ωB97M-V//ωB97X-D3(BJ) predicts that the fragmentation of gas-phase NiCl(NH2)⁺ to NH2⁺ and neutral NiCl (remark: not checked against measurements; a ground state's spin is unsure; spin-contaminated; an electronic state is unsure) has a D(0 K) of 4.65 eV. r²SCAN+rVV10//rev-vdW-DF2 predicts that CH3C(C)CH* → CH3C(C)C* + H* on Rh(111) (remark: the same calculation in rev-vdW-DF2 missed its lab check; the slab's lower magnetic state isn't used) has an activation barrier relative to the adsorbed reactant of 0.72 eV. LDA predicts that a rutile cell of 8 TiO2 formula units with 2 Ti replaced with Ga and 1 O atom removed (pseudomorphic (110) film on SnO2, lowest-energy arrangement identified, space group P1, parent rutile axes, a ≤ b) (remark: not checked against measurements; for one orientation of the dopants) has an a-axis lattice constant of 4.498 Å, a b-axis length of 4.544 Å, a lattice constant c of 3.192 Å, a V_cell/Z of 32.57 Å^3 and a maximum absolute deviation of the lattice angles α, β, γ from 90° of 3.3 °. LDA on r²SCAN geometries gives glide on (001) with slip vector 1/2[110] in cadmium sulphide [F-43m] (glide plane in the 1.47 Å interlayer gap) (remark: not checked against measurements) an unstable stacking-fault energy, relaxed only along the normal of 1245 mJ/m². ωB97X-D3(BJ) gives the oxidative addition Ir(CH2CHCH2)(CO)2(g) + Si2H6(g) → Ir(CH2CHCH2)(SiH3)2(CO)2(g) a partial charge on the product's iridium atom (Hirshfeld scheme) of 0.03 e. r²SCAN+rVV10 predicts that a Zn atom (bonded to 4 O) of gaseous bis(acetylacetonato)zinc (Zn(acac)2) (one molecule in free space) has a d(Zn–O) of 1.93 Å. PBEsol + Kubo-Greenwood predicts that randomly placed C atoms on Si sites in NiSi [Pnma] (6.2 per 100 lattice sites, or 12% of the Si sites, atoms at rest, averaged over directions) (remark: not checked against measurements; over 15% unsure, as the sampled cells differ) has a residual resistivity ρ0 of 56.7 μΩ-cm and a residual resistivity per unit defect concentration of 9.1 μΩ cm per % of sites. rev-vdW-DF2 gives RuO(chd) adsorbed on Ru(10-15) (chd: 1,3-cyclohexadiene) a Bader charge on the adsorbate (net) of -0.85 e, a work function shift on adsorption at 1 adsorbate per 1.35 nm² of -0.44 eV and a wavenumber of the stiffest harmonic adsorbate mode of 3022 1/cm. r2SCAN predicts that arsenic interstitial migration in rutile germania (path: the lowest for long-range travel along one line, charge +3) (remark: a rival form or path lies close; not checked against measurements) has a migration barrier at a hydrostatic volumetric strain of -1.5% of 1.954 eV, a migration barrier at a hydrostatic volumetric strain of +1.5% of 1.841 eV, a hopping barrier for (001) biaxial strain of +2% of 1.254 eV, a migration energy at -1% strain under uniaxial stress along [100], most favorable orientation of 1.914 eV and a migration energy at +1% strain under uniaxial stress along [100], most favorable orientation of 1.767 eV. PBEsol gives Ti on Al's site in a stack of amorphous Al2O3 between Mo(110) electrodes (2.6 Å from the electrode's outer plane at interface 1, at a site bonded to 4 O, 8.9×10¹³ per cm²) (remark: one site in one model; not checked against measurements) a formation energy at the electrode's Fermi level (against hcp Ti and fcc Al) of 0.21 eV. r²SCAN + Landauer transport gives the Σ9 (221) symmetric tilt grain boundary about the [1-10] axis in CsCl-type RuAl with Cu in place of Ru (1.25 solute atoms/nm²) (remark: this method missed its lab check on pure metals' clean boundaries; may not be converged) a change in specific resistance relative to the clean grain boundary of 0.217 fΩ m², a RA product of 1.07 fΩ m², a mean electron reflection probability of 59.5 % and a conductance per area from the Landauer formula of 0.5579 ×10¹⁵ S/m². transition-state theory on r²SCAN+rVV10 predicts that the reaction O-[C3H9Si]* + HfCl4 → O-HfCl3* + [C3H9Si]Cl at a full inhibitor layer of (dimethylamino)trimethylsilane (bound by SiMe3(NMe2) + H* → SiC3H9* + C2H7N; 2.7 per nm²), less one molecule per cell, on a-MoO3 surface (4.1 OH nm⁻²) representing the native oxide of molybdenum (1.46 nm² supercell, gas pressure 10 Pa) (remark: not checked against measurements; one patch of a glass that a learned potential made; with estimated vibrations) has a lg(A/s⁻¹) for the forward reaction of the adsorbed reactant, T = 250 °C of 13.1 and a lg(k/s⁻¹) for the reaction starting from the adsorbed state, 250 °C of -5.0.